With DFT-r2SCAN, we obtain for Rb5K5Cd3O8 [P1] a magnetic moment of 0.0 μB per atom.
Calculations on CoMn₃S₄ [#6] with DFT-r2SCAN yield a magnetic moment of 0.2 μB per atom.
With DFT-r2SCAN, we obtain for GeOsP₄ [#15] a magnetic moment of 0.0 μB per atom.
Calculations on PdSe₂Tl₂ [#55] with optB86b-vdW yield a magnetic moment of 0.0 μB per atom.
With DFT-r2SCAN, we obtain for Eu3Ga2 [C2/c] a magnetic moment of 4.4 μB per atom.
With DFT-r2SCAN, we obtain for Ba2AlTaN4 [I-4] a magnetic moment of 0.0 μB per atom.
With DFT-r2SCAN, we obtain for InLi₅O₄ [#69] a magnetic moment of 0.0 μB per atom.
With r2SCAN+rVV10, we obtain for KPd2Br5 [C2/c] a magnetic moment of 0.0 μB per atom.